Computed values

formula & symmetry & case & theory & remark & result \\
\hline
Zr$_2$VRe & R-3m, rhombohedral & - & optB86b-vdW & - & total magnetic moment per atom 0.0 μ_B/atom \\
Ba$_2$TaSnO$_6$ & P4/mmm, tetragonal & uniaxial [110] strain of +0.75% & DFT (r2SCAN) & without LO-TO splitting & ω$_{max}$(Γ) 639 1/cm \\